First-principles data

At the r2SCAN meta-GGA level, InGa2Al3P6 (P31m) (remark: doubtful: it includes the strain energy of another functional's geometry) shows a ΔH_mix relative to GaAlP2 (P3m1) and InAlP2 (P3m1) of -4.726 meV/atom.